Calculated properties

Crystal; System; Functional; Remark; Result
amorphous SiO2 surface model (OH coverage = 4.1 nm⁻²); band of the O-H stretch of hydrogen-bonded OH bonded to Ru and Si (one mode per cell) at the reacting site before the step O-H* + O-Ru(C5H5)* → (O)2Ru* + CpH (earlier: RuCp2 binds at O-H and loses Cp as CpH), 1.5 nm² cell; rev-vdW-DF2; "not checked against measurements; one small patch, and a learned potential made the glass"; infrared intensity per cell for polarization perpendicular to the surface 2.6 km/mol
m-HfO2; interstitial As atom (As_{i}), charge +3, no free-carrier scattering, 1e20 defects/cm³, axes a < b < c; HSE06 (partly with r²SCAN force constants) + T-matrix and Boltzmann transport; "the same calculation in r2SCAN missed its lab check on dopants that give free carriers; the defect's scattering is probably a little low; the host's anharmonic force constants fit less well than usual"; "a-axis phonon thermal conductivity at 300 K 9.87 W/m·K; κ_L along b at 300 K 10.2 W/m·K; lattice thermal conductivity perpendicular to the ab plane at 300 K 8.51 W/m·K"